Calculated properties

Compound	Case	Method	Remark	Quadrupole coupling C_Q of ⁷¹Ga [MHz]
reduced-density amorphous InGaZnO₄ (ρ = 5.24 g cm⁻³)	Ga atom (bonded to 4 O at 1.81 to 1.87 Å), non-defective cell, melt-quench realization 7	LAK on r2SCAN geometries	such values missed their lab check; a learned potential made the glass	-17.0